DFT results

Formula & Symmetry & Case & Functional & Remark & Electron mobility parallel to the electric field (Monte Carlo) [cm²/(V s)] \\
\hline
Ga4GeSb2Te & I-42m & bands: hse06, direction: fastest, kelvin: 300, field: 100, length: 50 & ensemble Monte Carlo (on r²SCAN's valleys corrected by HSE06) & - & 7700 \\
defect chalcopyrite mercury gallium telluride & - & bands: hse06, direction: fastest, kelvin: 300, field: 20, length: 50, height: 0.17 & ensemble Monte Carlo (on r²SCAN's valleys corrected by HSE06, with an input set by hand) & with an input chosen by hand & 650 \\